Simulation summary

When VNi7 (Fm-3m) is calculated with r2SCAN+SOC, the spin magnetization is 0.32 T.
We ran r2SCAN+SOC on Nb4Fe2N (Fd-3m) and found that its spin magnetization is 0.56 T.
We ran r2SCAN+SOC on SrVO3 (Cmcm) and found that its spin magnetization is 0.13 T.
When CrCs₃F₇ (#55) is calculated with r2SCAN+SOC, the spin magnetization is 0.11 T.
We ran r2SCAN+SOC on CuMn₅Te₈ (#216) and found that its spin magnetization is 0.63 T.
When Co₄GaZr (#216) is calculated with r2SCAN+SOC, the spin magnetization is 0.94 T.
We ran r2SCAN+SOC on Co₂InNb (#225) and found that its spin magnetization is 0.40 T.
When Fe₄MgMo (#216) is calculated with r2SCAN+SOC, the spin magnetization is 1.16 T.
When Cr₄InMnSe₈ (#216) is calculated with r2SCAN+SOC, the spin magnetization is 0.66 T.
When NbCoNiZn (F-43m) is calculated with r2SCAN+SOC, the spin magnetization is 0.45 T.
When TiCoRhSi (F-43m) is calculated with r2SCAN+SOC, the spin magnetization is 0.45 T.
We ran r2SCAN+SOC on CoIr₇ (#225) and found that its spin magnetization is 0.38 T.